Computed values

crystal; case; functional; remark; thermochemical threshold at 0 K [eV]
gas-phase dissociative electron attachment e⁻ + SnH2(tBu) → SnH2⁻ + tBu; -; PBE0-D3(BJ)//ωB97X-D3(BJ); not checked against measurements; 0.06
the gas-phase dissociative electron attachment e⁻ + SnCl3(acac) → SnCl2(acac)⁻ + Cl; acac: acetylacetonato; PBE0-D3(BJ)//ωB97X-D3(BJ); not checked against measurements; 0.13